CdHg3Zn2S6 [P3m1] by PET-MAD-S 1.6 (machine-learned potential) → lowest q = 0 optical phonon frequency ν_opt (minus sign if imaginary) 18.86 1/cm
PbAl₂GeO₆ [P3̄m1] by DFT (LDA) → theoretical bandgap energy 0.00 eV
Nb3Mo3Co7 [R3m], +1% uniaxial strain along [0001] by DFT (LDA) → lattice parameter a 4.699 Å, lattice constant c 25.47 Å, calculated density 10.02 g cm⁻³, average nearest-neighbour interatomic distance 2.450 Å, minimum first-shell coordination distance d_min of Mo 2.435 Å, longest Mo–neighbour distance in the first coordination sphere 2.991 Å
HfVN₂ [P6̄] by DFT-r2SCAN → DOS within ~0.4 eV of EF 0.402 states/eV per atom